- Si monovacancy near the interface between Al2O3 and Si(001), 8.6 Å into the Si from interface 2, the lower (001) face of Si against Al2O3, at a site bonded to 4 Si: TASK (remark: one site in one model; a nearby site is lower; a lower state of another sort isn't counted; not converged with the cell's size; a broken-symmetry spin state; the same calculation in HSE06 missed its lab check) effective Hubbard correlation energy U of the defect at charge -1 0.26 eV
- a 4-atom Sb cluster on bare MgO(100), lowest form found, unreacted with the surface: rev-vdW-DF2 (remark: the same calculation in r2SCAN+rVV10 missed its lab check) −E_form per atom of the adsorbed cluster, relative to isolated adatoms (positive = stable) 1.87 eV, binding energy of one atom to the rest of the adsorbed cluster, relative to an isolated adatom (positive if bound) 2.90 eV, E_b/n relative to isolated gas-phase atoms (positive = bound) 2.57 eV, E_2 + E_2 − E_N (adsorbed clusters, N the total number of atoms) 2.57 eV
- fluorinated monoclinic HfO2(-111) surface (18.3 F/nm²), N atom (bonded to 2 C and Zr, and to Hf of the surface; one of 2 alike) of intact adsorbed Zr(NMe2)4, coverage = 0.76/nm2: PBEsol ΔSCF on r2SCAN+rVV10 geometries (remark: not checked against measurements; the surface is metastable, as it has a lower form; a bond of the surface opens) N 1s BE shift vs. N bonded to 2 C and Zr in TDMAZ vapor 1.94 eV
- alpha-aluminum(III) oxide, defect pair of a zinc-for-aluminum substitution and an yttrium-for-aluminum substitution, charge +2, spin 3/2, about C1 symmetry, nucleus: O with 3 Al at 1.90 to 1.96 Å, 2.81 Å from the atom with the most spin: DD-PBE0 on HSE06 geometries (remark: the ground state is unsure) ¹⁷O isotropic hyperfine coupling constant -19.4 MHz, ¹⁷O dipolar hyperfine coupling T (A∥ = a_iso + 2T) -38.6 MHz, ¹⁷O C_Q -11.8 MHz, spin density integrated over the atom's Voronoi cell 0.727 electrons
- CH3CH2I(ads) → C2H5(ads) + I(ads) on Me-amd-precovered (2.5 nm⁻²) Rh(111), 1.57 nm² cell, Me-amd: N,N'-dimethylacetamidinate: RPBE//rev-vdW-DF2 (remark: the clean surface's cell may differ in width) ΔE_a,app (covered − clean), with gas-phase reference states 1.09 eV
- Cl_O defect in amorphous InGaZnO4 with a low mass density of 5.53 g cm⁻³: HISS (remark: a learned potential made the glass; not checked against measurements; the sites that gave a value needn't be typical; some of the neutral vacancies are shallow in r2SCAN, and may ionise in a larger cell) standard deviation over sites of the Fermi level, counted upwards from the conduction band minimum, at which the ion takes two electrons and parts into a neutral O vacancy and a distant ion (charge +1) 0.19 eV
- bare AlN(10-10), ordered monolayer of the amine C10H6F17N (R-NH2 → RNH2*, R = 1H,1H,2H,2H-perfluorodecyl), 2.59 molecules per nm², 2 per cell: BEEF-vdW on rev-vdW-DF2 geometries (remark: this kind of calculation missed its lab check; such changes were mostly too negative; protons moved, so the layer isn't quite the equation's product) work function change upon coating (vacuum level shift, no band bending) -0.47 eV
- the third transition state in the aqueous cleavage of the Si-O bond of Si(OH)3-OB(OH)2 (a cluster model of borosilicate glass) by HF with HCl, 3 further explicit waters, etchant at 1 mol/L, its parts already together, associative path; at this point: Si-O breaks: B3LYP-D4/C-PCM Si–O distance to the leaving group 2.234 angstrom, imag. freq. (abs. value) 121 1/cm